Computed values

* InGaPAs [R3m, No. 160], neutral V_Ga (site 4 of 4), periodic cell with 48 atoms: r²SCAN average displacement of first-nearest-neighbor atoms away from the defect site -0.112 Å, largest displacement of a host atom 0.157 Å
* TaNiSi [P-62m, No. 189], As_Si (next to 3 Ni and 6 Ta), 11.1% As-doped: PBEsol+DMFT largest lasting magnetic moment of any d shell in the paramagnetic regime 0.054 Bohr magnetons, largest instantaneous d-shell magnetic moment 1.017 Bohr magnetons
* Hf₃Zr₂MnGaSb₂ [Amm2, No. 38]: HISS theoretical E_gap 0.0 eV
* C₃NH₅Br [P-1, No. 2], two-dimensional crystal, 2-layer: r²SCAN EA 2.9 eV
* (0001) IrZn₂Ge surface [P6₃/mmc, No. 194], 4.1 Å thin film: HSE06 theoretical E_gap 0.0 eV
* YAlSi, (110) film, about 7 Å thick (on the ordered crystal's own axes), with In for the outermost Al: SOGGA average DOS within approximately ±0.2 eV of the Fermi level 0.463 states/eV per atom
* CaNb₁₁Au₄ [C2, No. 5], middle one of the dopant pairs: HSE06 (remark: doubtful: it includes the strain energy of another functional's geometry) pair binding energy (negative = bound) -0.062 eV
* TaNiAl₂ [P4/mmm, No. 123]: SevenNet-l3i5 (machine-learned potential) minimum optical phonon frequency ω_min at the Γ point (imaginary modes negative) 93.41 cm-1